Calculated properties

Within LAK with a full core hole on r²SCAN geometries, an O atom (neighbours Ga at 1.86 Å (which has 4 O), Zn at 1.94 Å (4 O), Zn at 2.06 Å (4 O), Zn at 2.09 Å (5 O); 2.32 Å from the defect) at an O vacancy (charge +2; the missing O was bonded to 1 In and 3 Zn; nearest metals Zn at 2.1 Å, In at 2.2 Å, Zn at 2.7 Å, Zn at 2.8 Å and Ga at 3.3 Å) in InGaZnO<sub>4</sub> (amorphous, low density, 5.53 g/cm³) (spectrum broadened by 1 eV, photon energies calibrated using the experimental ZnO peak) (remark: not checked against measurements; a learned potential made the glass) is found to have an O K-edge absorption cross section at the 1st of 2 peaks of 1.15 Mb and a cross section at the 2nd of 2 maxima in the O K-edge NEXAFS of 0.51 Mb.